Simulation summary

According to r2SCAN, monoclinic Ca$_{2}$MnO$_{6}$Tc [C2/m] has a cell volume per atom of 11.0 A^3/atom.
At the r²SCAN+rVV10 level, rhombohedral B$_{2}$Na$_{2}$O$_{6}$Si [R$\bar{3}$] shows a calculated minimum direct band gap of 6.23 eV.
According to r2SCAN, monoclinic Cr$_{2}$CsF$_{6}$ [C2] has a magnetic moment per atom of 0.00 Bohr magnetons per atom.
At the PBE level, Tl2MgF4 [I4/mmm] shows a theoretical density of 6.93 g cm⁻³, an E$_{hull}$ (compound itself excluded from the hull) of -13 meV per atom and a cohesive energy (E$_{coh}$) of 3.96 eV atom⁻¹.